Calculated properties

* rhombohedral Bi2Te3, C at an interstitial site (C_i): r²SCAN+rVV10 net atomic charge of C from Bader analysis, defect charge state +4 -0.91 e, net atomic charge of C from Bader analysis, defect charge state +3 -0.95 e, net atomic charge of C from Bader analysis, defect charge state +2 -0.72 e, net atomic charge of C from Bader analysis, defect charge state -2 -1.24 e
* ZnSe, C at an interstitial site (C_i): DFT (r2SCAN) (remark: this charge state isn't settled) net atomic charge of C from Bader analysis, defect charge state 0 -0.84 e